Computed values

crystal	system	functional	remark	result
a-SiO2 (4.1 OH/nm²)	MoCl5 adsorbed on a full inhibitor layer of dichlorodimethylsilane (bound by SiMe2Cl2 + H* → SiC2H6Cl* + HCl; 2.8 per nm²), lateral cell area 1.45 nm², under 10 Pa of gas	transition-state theory on HSE06-D3(BJ)//r2SCAN+rVV10	not checked against measurements; one patch of a glass that a learned potential made; the slab has a lower form; with estimated vibrations	lg θeq for molecular adsorption at 400 °C, with no reactions considered -8.7
bare Ru(0001)	tricarbonyl(trimethylenemethane)ruthenium adsorbed on a full inhibitor layer of acetylacetone (enol) (bound by Hacac → C5H7O2* + ½ H2; 2.5 per nm²), less one molecule per cell,, 1.57 nm² cell, gas at 10 Pa	transition-state theory on r2SCAN+rVV10	not checked against measurements; it binds more strongly between the inhibitors; with estimated vibrations	lg θeq for molecular adsorption at 250 °C, with no reactions considered -6.8
a-Al2O3 (7.2 OH/nm²)	Mo(CO)6 adsorbed on a full inhibitor layer of CF3COOH (bound by CF3COOH + OH* → C2O2F3* + H2O; 3.6 per nm²), lateral cell area 1.11 nm², under 10 Pa of gas	transition-state theory on rev-vdW-DF2//r2SCAN+rVV10	not checked against measurements; one patch of a glass that a learned potential made; the slab has a lower form; with estimated vibrations	lg θeq for molecular adsorption at 250 °C, with no reactions considered -8.9
clean (100)-oriented TiN surface	tricarbonyl(1,3-cyclohexadiene)ruthenium adsorbed on a full inhibitor layer of pyridine (bound by pyridine → C5H4N* + ½ H2; 4.5 per nm²), lateral cell area 1.78 nm², under 10 Pa of gas	transition-state theory on r2SCAN+rVV10	not checked against measurements; its electronic state is in doubt; with estimated vibrations	lg θeq for molecular adsorption at 250 °C, with no reactions considered -9.8
bare tungsten(110)	bis(ethylbenzene)molybdenum adsorbed on a full inhibitor layer of butanethiol (bound by BuSH → C4H9* + S* + ½ H2; 2.7 per nm²), lateral cell area 1.48 nm², under 10 Pa of gas	transition-state theory on optB88-vdW//r2SCAN+rVV10	not checked against measurements; a structure isn't fully relaxed; with estimated vibrations	lg θeq for molecular adsorption at 250 °C, with no reactions considered -4.3
non-crystalline Si3N4 with 4.3 surface NH2 and 4.3 surface NH per square nanometer	tetrakis(dimethylamido)molybdenum adsorbed on a full inhibitor layer of acetylacetone (enol) (bound by Hacac + NH2* → C5H7O2* + NH3; 3.4 per nm²), lateral cell area 1.16 nm², under 10 Pa of gas	transition-state theory on optB88-vdW//r2SCAN+rVV10	not checked against measurements; one patch of a glass that a learned potential made; the slab has a lower form; with estimated vibrations	lg θeq for molecular adsorption at 250 °C, with no reactions considered -4.8